At the HSE06+SOC level, the Sn0.03125Si0.96875–Ge0.34375Si0.65625 heterointerface on a (001) Si substrate shows an electron barrier from the first layer into the second of 0.123 eV, a hole barrier from the first layer into the second of -0.219 eV, a calculated first layer's gap of 0.971 eV and a calculated second layer's gap of 0.875 eV.
At the HSE06+SOC level, the Mg0.6875Cd0.3125Te–Ga0.125In0.875Sb heterointerface on a (110) Mg0.6875Cd0.3125Te substrate (remark: a layer has next to no gap; this method failed a lab check: barrier for electrons) shows an electron barrier from the first layer into the second of -1.050 eV.